Computed values

| Formula | System | Functional | Remark | ΔE_rxn (species adsorbed separately) [eV] |
|---|---|---|---|---|
| CO2* → CO* + O* step on an Rh(211) surface pre-dosed with 9.4 CO per nm² | 1.07 nm² cell | optB88-vdW//rev-vdW-DF2 | not checked against measurements | 0.50 |
| reaction Hf(cyclo[CCHCHCHCH])CpCl* → Hf(cyclo[CCHCHCHCH])(Cp)* + Cl* on Hf/N-terminated HfN(100) | - | optB88-vdW//rev-vdW-DF2 | this method puts whole depositions too far uphill | 0.32 |